Simulation summary

optB88-vdW//rev-vdW-DF2 predicts that the reaction Ir(cod)(Cp)* → Ir(Cp)* + cod* on Ir(211) (cod: 1,5-cyclooctadiene) (remark: the same calculation in rev-vdW-DF2 missed its lab check; an adsorbate's ring lies on the surface, and has nearly left its metal; the barrier may be far too high, as the path may not begin at the reactant's lowest pose; only an estimate, as no saddle converged) has a transition-state energy relative to the adsorbed reactant of 4.71 eV. rev-vdW-DF2 predicts that the bond scission of adsorbed CH3CCHC(CH2)O that gives CH2C(O)CHC* and CH3* on the Al-terminated (10-11) surface of Ni2Al3 (remark: this method missed its lab check) has a transition-state energy relative to the adsorbed reactant of 0.99 eV. optB88-vdW//rev-vdW-DF2 predicts that dissociation of adsorbed Cu(CH3CH(CH3)NC(CH2)NCH(CH3)CH3) into adsorbed Cu and adsorbed CH3CH(CH3)NC(CH2)NCH(CH3)CH3 on the Al/Cu-terminated (001) surface of η2-CuAl, indexed with b < c < a (remark: the same calculation in rev-vdW-DF2 missed its lab check) has a transition-state energy relative to the adsorbed reactant of 0.91 eV. optB88-vdW//rev-vdW-DF2 predicts that the reaction HCOOH* → COOH* + H* on Ru(0001) precovered with 2.9 PF3 per nm² (1.02 nm² cell) (remark: the same calculation in rev-vdW-DF2 missed its lab check on clean surfaces' barriers) has a transition-state energy relative to the adsorbed reactant of 0.48 eV, a reverse barrier height, E_b,rev, from products at infinite separation on the surface of 1.00 eV and a coverage-induced shift of the transition-state energy from its clean-surface value, both relative to the gas phase of -0.02 eV. RPBE//rev-vdW-DF2 gives the reaction Al(CH3CH(CH2)CH3)(N(CH3)2)* → Al(CH3CH(CH2)CH3)* + N(CH3)2* on Al-terminated D023-ZrAl3(110) a transition-state energy relative to the adsorbed reactant of 0.60 eV. RPBE//rev-vdW-DF2 gives SiH2Cl2(ads) → SiHCl2(ads) + H(ads) on Si-terminated IrSi(011), axes b < a < c, at an F precoverage of 5.1 nm⁻² (periodic surface cell of 1.57 square nanometres) (remark: it may split as it lands; the reactant is unbound in this method, so this means little) a transition-state energy relative to the adsorbed reactant of 0.24 eV. r2SCAN+rVV10//rev-vdW-DF2 gives H elimination from adsorbed Si3H8 to adsorbed SiH3SiH2SiH2 on Si-terminated RhSi(011) (MnP-type, lattice axes b < a < c) carrying 10.1 F/nm² (periodic surface cell of 1.58 square nanometres) (remark: the same calculation in rev-vdW-DF2 missed its lab check on clean surfaces' barriers; the surface itself rearranges; the layer rearranges into a lower form than its reference; the layer has a lower arrangement that the search missed; counts from the reactant's rearranged layer; may include a further rebuilding of the surface; a lower path, on which other bonds change too, may exist; the barrier may be too low, as DFT didn't follow the whole path; DFT didn't follow the whole path) a transition-state energy relative to the adsorbed reactant of 0.17 eV. r2SCAN+rVV10//rev-vdW-DF2 predicts that cyclo[CH2CH2CH2CH2CHCH]* + * → cyclo[CH2CH2CH2CHCHCH]* + H* on Si-terminated MoSi2(10-11) of the hexagonal polymorph (remark: the same calculation in rev-vdW-DF2 missed its lab check) has a transition-state energy relative to the adsorbed reactant of 1.59 eV and an E_TS − E(gas-phase reactant) of -0.03 eV. optB88-vdW//rev-vdW-DF2 gives the reaction Rh(hfac)(CO)2* → Rh(CO)2* + hfac* on Rh(211) precovered with 5.6 CO per nm² (1.78 nm² cell, hfac: hexafluoroacetylacetonate) (remark: the same calculation in rev-vdW-DF2 missed its lab check on clean surfaces' barriers; the barrier may be too high, as the path starts above the reactants' lowest state; DFT didn't follow the whole path) a transition-state energy relative to the adsorbed reactant of 1.34 eV and an E_TS − E(gas-phase reactant) of -1.21 eV. r2SCAN+rVV10//rev-vdW-DF2 predicts that the C54-TiSi2(111) surface step SiH3N(CH3)2(a) → SiH2N(CH3)2(a) + H(a) (Si-terminated, 1.7 C6H6/nm² preadsorbed) (periodic surface cell of 1.82 square nanometres) (remark: the same calculation in rev-vdW-DF2 missed its lab check on clean surfaces' barriers) has a transition-state energy relative to the adsorbed reactant of 0.08 eV. rev-vdW-DF2 gives the reaction AlCpI2* → AlI2* + (Cp)* on Al/Cu-terminated θ-CuAl2(101) (remark: this method missed its lab check) a transition-state energy relative to the adsorbed reactant of 0.57 eV and an E_TS − E(gas-phase reactant) of -1.39 eV. RPBE//rev-vdW-DF2 predicts that the reaction Si3H8* → SiH3SiH2SiH2* + H* on Ni-terminated δ-Ni2Si(100) (axes b < a < c) precovered with 5.7 CO per nm² (periodic surface cell of 1.05 square nanometres) (remark: the layer rearranges into a higher form than its reference, and a lower one may exist; it may split as it lands) has a transition-state energy relative to the adsorbed reactant of 0.15 eV.